Relaxed structures from a DFT study of interstitial H near the interface of Al2O3 on Ge(001)

They can include metastable forms and reference structures, such as a clean host or a free molecule. Learned potentials proposed many of the starting structures, and made any amorphous part.

A periodic cell (Al52Ge96H5O90, charge -1), relaxed in r2SCAN:
243
Lattice="11.3521 0 0 0 11.3521 0 0.9681 0.4424 29.8057" pbc="T T T"
O 8.501 8.76 0.078
Ge 2.051 1.992 0.532
Ge 4.387 4.331 0.46
Ge 5.029 10.548 0.489
Ge 7.432 1.454 0.712
Ge 10.444 4.811 0.667
Ge 0.909 6.441 0.735
Ge 7.435 7.466 0.85
Ge 9.855 9.725 0.887
H 3.282 7.552 1.225
Ge 3.125 6.064 1.745
Ge 3.338 0.317 1.9
Ge 5.924 2.985 1.948
Ge 0.322 3.115 1.943
Ge 0.21 8.43 2.044
Ge 8.807 5.845 2.117
Ge 5.838 8.799 2.078
Ge 8.777 0.108 2.202
Ge 1.775 10.058 3.207
Ge 10.342 1.562 3.388
Ge 7.342 4.397 3.43
Ge 1.868 4.452 3.395
Ge 4.623 1.591 3.519
Ge 4.586 7.159 3.468
Ge 10.186 7.212 3.63
Ge 7.377 10.016 3.57
Ge 0.403 0.112 4.774
Ge 8.843 2.962 4.794
Ge 3.141 8.649 4.775
Ge 5.998 0.135 4.923
Ge 3.159 2.98 4.893
Ge 0.346 5.747 4.86
Ge 6.021 5.816 4.933
Ge 8.797 8.637 4.998
Ge 1.719 7.241 6.249
Ge 1.764 1.522 6.286
Ge 7.443 1.562 6.287
Ge 4.583 4.385 6.311
Ge 10.253 4.366 6.261
Ge 4.538 10.053 6.26
Ge 10.287 10.098 6.266
Ge 7.413 7.202 6.388
Ge 8.864 0.146 7.7
Ge 0.307 2.948 7.674
Ge 6.003 2.965 7.707
Ge 3.149 5.823 7.679
Ge 8.872 5.78 7.721
Ge 0.306 8.641 7.689
Ge 5.958 8.658 7.706
Ge 3.167 11.46 7.708
Ge 4.589 1.529 9.132
Ge 10.262 1.56 9.13
Ge 1.726 4.387 9.099
Ge 7.44 4.37 9.114
Ge 4.552 7.235 9.108
Ge 10.255 7.216 9.148
Ge 1.73 10.052 9.095
Ge 7.41 10.072 9.11
Ge 3.115 2.931 10.521
Ge 8.83 2.955 10.549
Ge 6.01 5.818 10.469
Ge 3.117 8.634 10.51
Ge 8.808 8.64 10.542
Ge 0.344 11.486 10.505
Ge 11.688 5.805 10.564
Ge 6.034 11.503 10.565
Ge 4.582 4.391 11.826
Ge 4.53 10.068 11.884
Ge 10.249 10.111 11.891
Ge 1.705 1.517 12.012
Ge 7.459 1.558 12.03
Ge 10.275 4.34 11.961
Ge 7.366 7.207 11.961
Ge 1.726 7.265 11.992
Ge 5.952 3.04 13.314
Ge 3.201 5.771 13.268
Ge 8.844 5.773 13.328
Ge 5.884 8.657 13.312
Ge 11.642 8.764 13.357
Ge 3.159 11.427 13.398
Ge 8.973 11.507 13.425
Ge 11.57 2.856 13.468
Ge 1.821 4.306 14.644
Ge 7.371 10.084 14.605
Ge 4.667 1.49 14.73
Ge 10.207 7.302 14.687
Ge 7.466 4.322 14.781
Ge 4.491 7.201 14.769
Ge 1.655 10.153 14.922
Ge 10.142 1.616 15.159
Ge 11.778 5.874 15.829
Ge 6.469 0.491 15.98
Ge 6.276 6.055 15.991
Ge 8.572 8.572 16.03
Ge 3.121 2.786 16.105
Ge 2.787 8.358 16.154
Ge 7.952 2.47 16.367
Ge 0.582 0.432 16.569
O 7.479 7.236 16.685
O 1.501 7.058 16.83
H 11.053 5.184 16.999
O 1.781 1.904 17.097
O 6.381 3.138 17.374
O 9.108 9.501 17.383
H 5.966 11.51 17.372
O 3.575 9.129 17.478
O 3.589 3.548 17.648
O 5.781 5.848 17.721
O 8.709 2.323 18.059
O 11.717 10.993 18.089
O 6.475 9.152 18.193
Al 5.251 4.221 18.392
Al 6.6 7.346 18.54
Al 1.845 3.141 18.568
Al 0.994 6.753 18.586
Al 4.783 9.174 18.69
O 1.687 5.083 18.811
Al 7.049 2.411 18.972
O 11.412 3.053 18.979
Al 8.347 9.369 18.985
O 5.77 1.283 19.222
O 1.268 8.317 19.203
O 10.75 6.202 19.327
O 8.139 7.575 19.387
Al 11.698 9.774 19.384
Al 9.867 2.213 19.532
O 5.057 7.675 19.575
O 6.609 3.952 19.729
O 4.365 4.769 19.825
O 10.061 9.162 19.836
O 4.453 10.393 19.926
Al 11.199 4.572 20.03
O 7.7 10.654 20.041
O 2.49 3.003 20.224
Al 6.017 11.295 20.215
O 8.104 1.882 20.344
Al 2.709 4.919 20.334
Al 9.786 7.431 20.32
O 10.258 0.689 20.55
O 9.766 3.733 20.68
O 1.353 10.693 20.697
Al 5.621 4.418 21.133
O 2.956 6.567 21.086
Al 3.092 10.473 21.087
O 1.057 4.96 21.283
Al 4.526 7.495 21.268
Al 8.537 11.659 21.347
Al 8.402 3.113 21.603
Al 11.611 0.435 21.652
O 5.651 6.118 21.693
O 11.165 7.377 21.719
O 8.774 6.965 21.799
Al 2.716 2.386 21.872
Al 1.394 6.61 21.925
O 3.444 0.651 22.012
O 3.503 8.987 22
O 6.263 11.525 21.988
O 4.559 3.294 22.06
O 6.242 8.507 22.096
O 0.958 1.892 22.32
O 7.254 4.203 22.332
Al 7.072 6.973 22.267
O 8.808 1.663 22.572
O 8.493 10.328 22.669
Al 10.025 7.095 23.047
Al 4.902 0.599 23.058
Al 6.753 9.86 23.106
O 11.256 10.885 23.154
O 2.565 3.248 23.496
O 1.714 6.693 23.589
Al 4.288 3.455 23.811
Al 3.837 9.065 23.761
O 7.406 6.432 23.931
O 5.101 10.371 23.852
Al 0.883 2.689 24.049
Al 9.745 10.241 23.972
Al 7.103 4.581 24.093
O 10.368 5.771 24.212
O 9.979 8.444 24.174
O 4.817 1.823 24.311
Al 8.85 1.826 24.286
O 10.28 2.885 24.42
O 4.428 7.586 24.356
O 5.296 4.77 24.512
O 7.36 2.757 24.566
O 2.572 10.028 24.626
Al 1.027 10.913 24.564
Al 12.111 5.914 24.716
O 7.13 9.112 24.825
O 9.01 11.558 24.992
O 1.297 1.235 25.055
O 0.851 4.232 25.181
Al 9.921 4.391 25.384
Al 4.878 6.335 25.426
Al 7.641 7.46 25.354
O 11.196 10.059 25.582
O 8.146 4.707 25.665
Al 10.694 8.254 25.943
Al 5.161 1.462 26.056
O 11.983 6.972 26.126
O 6.565 11.723 26.169
Al 7.29 3.237 26.327
Al 6.407 9.966 26.265
O 6.34 6.848 26.425
O 9.026 7.634 26.416
Al 3.223 10.155 26.36
O 3.7 0.588 26.456
O 2.734 3.102 26.67
O 3.729 5.872 26.693
Al 8.377 11.665 26.732
Al 2.103 1.444 26.77
O 5.645 2.972 26.809
O 8.495 2.135 26.904
O 2.729 8.503 26.919
O 4.854 9.6 26.91
Al 0.882 3.833 26.963
O 10.422 4.044 27.042
Al 2.104 6.838 27.248
O 1.671 10.978 27.224
O 7.899 9.953 27.319
O 11.909 2.162 27.495
Al 11.251 10.564 27.451
Al 3.421 4.363 27.626
O 9.964 11.729 27.579
O 10.698 8.898 27.658
Al 10.113 2.26 27.775
O 1.732 5.094 27.865
Al 8.967 8.666 27.965
Al 6.421 6.785 28.228
Al 3.839 8.597 28.397
O 6.294 5.154 28.844
O 2.459 7.352 28.941
O 7.985 7.462 28.91
O 5.216 7.732 28.923
O 2.591 1.38 28.999
H 5.604 10.42 28.958
Al 2.122 11.055 28.998
H 10.754 4.881 29.159
O 11.76 10.787 29.31
O 9.568 2.582 29.432
O 3.944 3.818 29.365
O 3.303 9.935 29.391
O 7.295 0.749 29.698

A periodic cell (Al52Ge96H5O90, charge -1), relaxed in r2SCAN:
243
Lattice="11.3521 0 0 0 11.3521 0 0.9681 0.4424 29.8057" pbc="T T T"
O 8.531 8.737 0.078
Ge 5.087 10.472 0.349
Ge 4.405 4.26 0.424
Ge 2.422 1.919 0.514
Ge 7.462 1.399 0.679
Ge 10.628 4.76 0.77
Ge 1.069 6.479 0.805
Ge 7.509 7.381 0.824
Ge 9.884 9.703 0.877
Ge 0.37 2.867 1.838
Ge 5.925 2.914 1.874
Ge 3.07 5.695 1.964
Ge 5.864 8.73 1.971
Ge 8.868 5.764 2.084
Ge 0.192 8.4 2.066
Ge 8.769 0.055 2.197
Ge 3.603 11.164 2.218
H 4.403 10.082 3.089
Ge 4.441 7.226 3.328
Ge 1.616 10.026 3.298
Ge 10.256 1.585 3.385
Ge 1.699 4.247 3.429
Ge 7.301 4.367 3.354
Ge 4.617 1.599 3.494
Ge 7.321 9.993 3.539
Ge 10.148 7.173 3.625
Ge 0.275 0.127 4.794
Ge 8.758 2.953 4.793
Ge 5.903 5.821 4.771
Ge 3.029 8.628 4.787
Ge 5.975 0.14 4.919
Ge 3.123 2.933 4.886
Ge 0.301 5.71 4.863
Ge 8.746 8.62 4.965
Ge 10.193 4.334 6.249
Ge 4.496 10.031 6.22
Ge 1.713 1.487 6.274
Ge 7.41 1.536 6.303
Ge 4.538 4.387 6.253
Ge 1.681 7.181 6.264
Ge 7.318 7.169 6.295
Ge 10.219 10.068 6.271
Ge 8.825 0.125 7.715
Ge 0.263 2.922 7.663
Ge 5.957 2.963 7.677
Ge 3.116 5.783 7.681
Ge 8.788 5.76 7.671
Ge 0.26 8.61 7.672
Ge 5.91 8.632 7.667
Ge 3.124 11.426 7.686
Ge 4.537 1.523 9.098
Ge 10.231 1.538 9.129
Ge 1.682 4.358 9.091
Ge 7.389 4.355 9.097
Ge 4.516 7.215 9.09
Ge 10.184 7.197 9.11
Ge 1.684 10.028 9.078
Ge 7.356 10.045 9.091
Ge 3.071 2.907 10.512
Ge 8.791 2.942 10.53
Ge 5.973 5.806 10.459
Ge 11.63 5.788 10.532
Ge 3.082 8.619 10.491
Ge 8.762 8.624 10.526
Ge 5.985 11.493 10.537
Ge 11.664 11.467 10.501
Ge 4.544 4.373 11.809
Ge 10.234 4.326 11.946
Ge 4.491 10.057 11.867
Ge 10.21 10.092 11.878
Ge 1.673 1.496 12.008
Ge 7.42 1.542 12.007
Ge 1.681 7.249 11.963
Ge 7.332 7.193 11.952
Ge 3.161 5.76 13.244
Ge 5.921 3.027 13.299
Ge 8.812 5.761 13.318
Ge 5.854 8.653 13.297
Ge 11.61 8.748 13.344
Ge 3.13 11.413 13.393
Ge 8.935 11.495 13.409
Ge 11.54 2.847 13.454
Ge 1.791 4.298 14.632
Ge 7.338 10.077 14.599
Ge 4.643 1.478 14.72
Ge 4.459 7.191 14.745
Ge 10.18 7.287 14.676
Ge 7.438 4.308 14.769
Ge 1.627 10.14 14.913
Ge 10.114 1.608 15.144
Ge 11.754 5.866 15.826
Ge 6.444 0.486 15.978
Ge 6.25 6.048 15.979
Ge 8.551 8.565 16.017
Ge 3.103 2.782 16.093
Ge 2.769 8.35 16.144
Ge 7.934 2.463 16.363
Ge 0.561 0.431 16.56
O 7.457 7.229 16.668
O 1.481 7.051 16.819
H 11.034 5.175 16.998
O 1.766 1.901 17.085
O 6.376 3.137 17.37
O 9.101 9.491 17.366
H 5.932 11.51 17.368
O 3.579 9.116 17.458
O 3.579 3.543 17.637
O 5.765 5.846 17.71
O 8.706 2.323 18.052
O 11.706 10.996 18.082
O 6.475 9.151 18.183
Al 5.246 4.219 18.387
Al 6.597 7.344 18.532
Al 1.843 3.141 18.564
Al 0.991 6.754 18.581
Al 4.782 9.173 18.677
O 1.687 5.085 18.803
Al 7.052 2.416 18.972
O 11.412 3.055 18.974
Al 8.348 9.367 18.973
O 5.775 1.285 19.216
O 1.271 8.322 19.186
O 10.75 6.203 19.322
O 8.138 7.571 19.376
Al 11.699 9.777 19.38
Al 9.867 2.216 19.53
O 5.059 7.677 19.568
O 6.611 3.959 19.72
O 4.366 4.771 19.819
O 10.062 9.16 19.823
O 4.456 10.396 19.912
Al 11.202 4.575 20.027
O 7.708 10.656 20.027
O 2.494 3.006 20.217
Al 6.024 11.293 20.205
O 8.109 1.889 20.341
Al 2.711 4.923 20.326
Al 9.786 7.433 20.316
O 10.264 0.693 20.548
O 9.771 3.735 20.678
O 1.361 10.699 20.688
Al 5.628 4.426 21.129
O 2.96 6.575 21.072
Al 3.1 10.48 21.081
O 1.063 4.965 21.276
Al 4.53 7.501 21.264
Al 8.538 11.663 21.343
Al 11.621 0.444 21.648
Al 8.411 3.115 21.607
O 5.657 6.126 21.688
O 11.173 7.382 21.708
O 8.78 6.975 21.802
Al 2.73 2.393 21.868
Al 1.401 6.614 21.918
O 3.46 0.657 22.004
O 3.514 8.996 21.995
O 6.28 11.532 21.975
O 4.569 3.301 22.056
O 6.254 8.515 22.09
O 0.975 1.896 22.316
O 7.263 4.213 22.329
Al 7.077 6.978 22.271
O 8.816 1.663 22.57
O 8.507 10.333 22.662
Al 4.923 0.609 23.049
Al 10.04 7.108 23.044
Al 6.769 9.862 23.106
O 11.28 10.895 23.154
O 2.58 3.255 23.493
O 1.734 6.697 23.577
Al 4.303 3.464 23.811
Al 3.855 9.08 23.755
O 5.121 10.382 23.844
O 7.408 6.442 23.938
Al 0.903 2.692 24.05
Al 9.766 10.251 23.96
Al 7.121 4.585 24.094
O 10.386 5.785 24.205
O 10.013 8.463 24.163
O 4.845 1.833 24.301
Al 8.872 1.828 24.285
O 4.454 7.603 24.345
O 10.302 2.886 24.407
O 5.312 4.78 24.512
O 7.388 2.765 24.562
O 2.595 10.029 24.637
Al 1.054 10.926 24.567
Al 12.131 5.93 24.712
O 7.149 9.114 24.822
O 9.037 11.559 24.989
O 1.324 1.244 25.064
O 0.853 4.243 25.17
Al 9.954 4.393 25.374
Al 4.906 6.357 25.418
Al 7.66 7.464 25.365
O 11.232 10.073 25.589
O 8.175 4.717 25.657
Al 10.725 8.278 25.935
Al 5.199 1.47 26.046
O 12.012 7.003 26.11
O 6.596 11.721 26.161
Al 7.331 3.243 26.326
Al 6.433 9.967 26.264
O 3.74 0.59 26.445
O 6.35 6.881 26.45
O 9.06 7.653 26.401
Al 3.25 10.16 26.373
O 2.755 3.121 26.638
O 3.743 5.918 26.671
Al 8.41 11.667 26.733
Al 2.151 1.455 26.792
O 5.692 2.971 26.802
O 8.534 2.134 26.893
O 4.882 9.587 26.919
Al 0.9 3.834 26.952
O 10.444 4.033 27.034
O 2.738 8.527 26.967
O 1.716 10.99 27.245
Al 2.115 6.861 27.254
O 7.926 9.956 27.319
O 11.954 2.167 27.518
Al 11.295 10.574 27.46
Al 3.415 4.409 27.579
O 9.999 11.732 27.582
O 10.733 8.908 27.659
Al 10.15 2.264 27.778
O 1.731 5.126 27.811
Al 9.003 8.672 27.957
Al 6.428 6.824 28.263
Al 3.862 8.592 28.439
H 5.543 10.54 28.79
O 6.366 5.203 28.89
O 8.025 7.459 28.88
O 2.706 1.373 29.002
O 2.533 7.313 28.969
O 5.246 7.766 29.031
Al 2.171 11.073 29.027
O 3.968 3.932 29.245
H 10.994 5.027 29.194
O 11.799 10.799 29.324
O 9.593 2.582 29.432
O 3.309 9.909 29.451
O 7.322 0.729 29.615

A periodic cell (Al52Ge96H5O90, net moment 1 μB), relaxed in r2SCAN:
243
Lattice="11.3521 0 0 0 11.3521 0 0.9681 0.4424 29.8057" pbc="T T T"
O 8.425 8.762 0.051
Ge 4.415 4.26 0.449
Ge 5.057 10.547 0.425
Ge 2.075 1.94 0.516
Ge 7.498 1.42 0.687
Ge 10.605 4.868 0.736
Ge 1.075 6.546 0.807
Ge 9.774 9.635 0.781
Ge 7.105 7.01 0.875
H 6.044 5.843 1.131
Ge 3.37 0.295 1.882
Ge 0.319 3.029 1.918
Ge 6.006 2.966 1.922
Ge 3.096 5.765 1.958
Ge 0.207 8.49 2.043
Ge 5.924 8.796 1.959
Ge 8.877 5.866 2.101
Ge 8.812 0.041 2.179
Ge 1.751 10.116 3.196
Ge 4.486 7.303 3.312
Ge 10.296 1.552 3.377
Ge 7.396 4.403 3.378
Ge 4.648 1.604 3.471
Ge 1.776 4.322 3.451
Ge 7.357 10.018 3.532
Ge 10.201 7.238 3.612
Ge 0.376 0.132 4.775
Ge 8.821 2.964 4.806
Ge 5.946 5.861 4.758
Ge 3.079 8.686 4.765
Ge 5.992 0.143 4.905
Ge 3.178 2.955 4.899
Ge 0.329 5.755 4.874
Ge 8.785 8.652 4.976
Ge 4.581 4.436 6.242
Ge 1.709 7.246 6.241
Ge 4.523 10.062 6.231
Ge 1.747 1.528 6.276
Ge 7.43 1.559 6.28
Ge 10.236 4.364 6.257
Ge 7.351 7.202 6.293
Ge 10.266 10.107 6.251
Ge 8.853 0.152 7.703
Ge 0.301 2.958 7.68
Ge 5.991 2.999 7.673
Ge 3.147 5.835 7.668
Ge 8.817 5.788 7.677
Ge 0.288 8.649 7.679
Ge 5.943 8.66 7.677
Ge 3.153 11.464 7.697
Ge 4.575 1.554 9.096
Ge 10.252 1.567 9.124
Ge 1.723 4.4 9.087
Ge 7.421 4.381 9.099
Ge 4.546 7.246 9.094
Ge 10.217 7.223 9.109
Ge 1.715 10.059 9.082
Ge 7.394 10.072 9.09
Ge 6.017 0.164 10.542
Ge 3.109 2.941 10.515
Ge 8.818 2.968 10.542
Ge 6 5.829 10.467
Ge 11.661 5.815 10.539
Ge 3.11 8.646 10.503
Ge 8.792 8.648 10.535
Ge 11.685 11.494 10.504
Ge 4.576 4.398 11.822
Ge 4.521 10.082 11.872
Ge 10.239 10.115 11.883
Ge 1.703 1.522 12.001
Ge 7.446 1.563 12.014
Ge 10.266 4.349 11.95
Ge 7.358 7.216 11.956
Ge 1.709 7.272 11.969
Ge 5.947 3.044 13.316
Ge 3.186 5.779 13.259
Ge 8.84 5.785 13.329
Ge 5.878 8.672 13.311
Ge 11.632 8.767 13.355
Ge 3.151 11.433 13.4
Ge 8.961 11.516 13.421
Ge 11.569 2.867 13.46
Ge 1.814 4.315 14.643
Ge 7.365 10.093 14.606
Ge 4.661 1.493 14.732
Ge 10.204 7.309 14.691
Ge 7.465 4.33 14.775
Ge 4.48 7.212 14.757
Ge 1.647 10.155 14.917
Ge 10.136 1.635 15.145
Ge 11.773 5.879 15.838
Ge 6.455 0.486 15.992
Ge 6.272 6.064 15.995
Ge 8.567 8.581 16.036
Ge 3.119 2.795 16.11
Ge 2.776 8.358 16.164
Ge 7.915 2.482 16.395
Ge 0.577 0.447 16.578
O 7.48 7.24 16.672
O 1.5 7.057 16.833
H 11.046 5.183 17.001
O 1.776 1.914 17.092
O 6.384 3.143 17.376
O 9.106 9.51 17.384
H 5.946 11.529 17.39
O 3.585 9.129 17.469
O 3.594 3.551 17.649
O 5.783 5.854 17.722
O 8.707 2.32 18.065
O 11.717 10.999 18.088
O 6.475 9.148 18.193
Al 5.251 4.23 18.405
Al 1.842 3.15 18.581
Al 1 6.755 18.604
Al 6.599 7.35 18.563
Al 4.784 9.174 18.695
O 1.696 5.086 18.813
Al 7.055 2.411 18.994
O 11.411 3.057 18.985
Al 8.36 9.368 18.996
O 5.787 1.268 19.205
O 1.279 8.329 19.191
O 10.757 6.203 19.337
O 8.146 7.574 19.39
Al 11.703 9.78 19.395
Al 9.87 2.212 19.552
O 5.058 7.677 19.585
O 6.604 3.954 19.728
O 4.367 4.778 19.833
O 10.069 9.158 19.837
O 4.457 10.399 19.924
Al 11.199 4.574 20.046
O 7.709 10.651 20.048
O 2.495 3.005 20.229
Al 6.026 11.29 20.219
Al 2.713 4.922 20.346
Al 9.792 7.43 20.339
O 8.107 1.888 20.361
O 10.258 0.687 20.561
O 9.771 3.732 20.694
O 1.356 10.699 20.7
Al 5.628 4.422 21.146
O 2.959 6.57 21.097
Al 3.095 10.479 21.088
O 1.063 4.961 21.289
Al 4.531 7.496 21.284
Al 8.531 11.656 21.371
Al 8.416 3.111 21.63
Al 11.61 0.434 21.668
O 5.662 6.122 21.701
O 11.169 7.373 21.731
O 8.78 6.963 21.815
Al 2.719 2.384 21.879
Al 1.399 6.608 21.943
O 3.454 0.653 22.012
O 3.508 8.992 21.996
O 6.28 11.538 21.986
O 4.569 3.293 22.063
O 6.251 8.509 22.111
O 0.962 1.891 22.329
O 7.263 4.204 22.345
Al 7.08 6.974 22.291
O 8.823 1.661 22.59
O 8.499 10.328 22.692
Al 4.916 0.603 23.056
Al 10.033 7.09 23.069
Al 6.763 9.854 23.134
O 11.264 10.877 23.165
O 2.577 3.243 23.501
O 1.718 6.694 23.604
Al 4.3 3.452 23.815
Al 3.844 9.071 23.753
O 5.107 10.375 23.85
O 7.417 6.436 23.957
Al 9.756 10.234 24
Al 0.898 2.686 24.065
Al 7.119 4.582 24.111
O 10.383 5.767 24.236
O 9.982 8.435 24.195
O 4.833 1.821 24.313
Al 8.866 1.824 24.305
O 4.433 7.588 24.337
O 10.293 2.885 24.447
O 5.31 4.769 24.512
O 7.375 2.756 24.585
O 2.58 10.007 24.64
Al 1.037 10.9 24.574
Al 12.128 5.913 24.74
O 7.136 9.118 24.85
O 9.019 11.559 25.014
O 1.315 1.222 25.061
O 0.882 4.227 25.195
Al 9.934 4.393 25.412
Al 4.89 6.341 25.405
Al 7.664 7.469 25.386
O 11.199 10.054 25.59
O 8.155 4.706 25.692
Al 10.697 8.237 25.981
Al 5.171 1.453 26.056
O 12.011 6.961 26.16
O 6.577 11.72 26.195
Al 7.295 3.233 26.346
Al 6.434 9.96 26.306
O 6.32 6.884 26.428
Al 3.241 10.131 26.367
O 3.72 0.561 26.454
O 9.039 7.643 26.453
O 2.777 3.08 26.665
O 3.757 5.866 26.68
Al 2.128 1.426 26.769
O 5.637 2.971 26.814
Al 8.393 11.664 26.758
O 8.501 2.142 26.943
Al 0.934 3.829 26.974
O 2.761 8.489 26.963
O 4.877 9.59 26.962
O 10.463 4.046 27.064
O 1.693 10.953 27.228
Al 2.152 6.811 27.27
O 7.919 9.953 27.356
Al 11.262 10.557 27.447
O 11.947 2.158 27.502
Al 3.517 4.329 27.605
O 9.991 11.743 27.583
O 10.728 8.892 27.681
Al 10.149 2.268 27.771
O 1.807 5.069 27.884
Al 8.991 8.669 28.071
Al 6.363 6.795 28.221
Al 3.887 8.607 28.432
O 6.076 5.135 28.716
O 7.971 7.371 28.854
H 5.557 10.525 28.877
O 2.612 1.338 28.991
O 2.559 7.313 28.976
Al 2.125 11.019 29.002
O 5.255 7.777 29.055
H 10.988 5.032 29.171
O 11.763 10.787 29.309
O 9.629 2.597 29.445
O 3.953 3.74 29.386
O 3.298 9.906 29.462
O 7.316 0.771 29.673
